Calculated properties

## a-GaZnO (Ga:Zn = 5:1), O atom (bonded to 3 Ga; 3.21 Å from the defect) at an O vacancy (charge +2; the missing O was bonded to 3 Ga; nearest metals Ga at 1.7 Å, Ga at 2.4 Å, Ga at 2.7 Å, Ga at 2.9 Å and Ga at 3.2 Å)
HSE06 on r2SCAN geometries results
remark: such values missed their lab check; a learned potential made the glass
quadrupole coupling C_Q of ¹⁷O: 5.18 MHz

## a-InGaO (In:Ga = 3:1), O atom (bonded to 3 In and 1 Ga at 1.87 to 2.46 Å), defect-free, quenched sample 7
HSE06 on r2SCAN geometries results
remark: such values missed their lab check; a learned potential made the glass; the sign means little, as η is near 1
quadrupole coupling C_Q of ¹⁷O: -2.64 MHz

## amorphous Ga-Zn oxide (Ga:Zn = 1:5), O atom (bonded to 4 Zn; 3.99 Å from the defect) at an O vacancy (charge +2; the missing O was bonded to 2 Ga and 1 Zn; nearest metals Ga at 1.9 Å, Zn at 2.2 Å, Zn at 3.3 Å, Zn at 3.5 Å and Zn at 3.5 Å)
LAK on r2SCAN geometries results
remark: such values missed their lab check; a learned potential made the glass; includes a lasting rearrangement of the glass
quadrupole coupling C_Q of ¹⁷O: 2.69 MHz

## a-InGaO (In:Ga = 1:2), O atom (bonded to 1 In and 2 Ga; 3.44 Å from the defect) at interstitial H (charge -1; as a hydroxyl; nearest metals Ga at 2.4 Å, Ga at 2.5 Å, Ga at 2.5 Å, In at 2.9 Å and Ga at 3.2 Å)
r²SCAN results
remark: such values missed their lab check; a learned potential made the glass; metals trap two of the electrons, and in HSE06 such forms are almost never as stable as charge +1
quadrupole coupling C_Q of ¹⁷O: 6.13 MHz
field-gradient asymmetry η: 0.54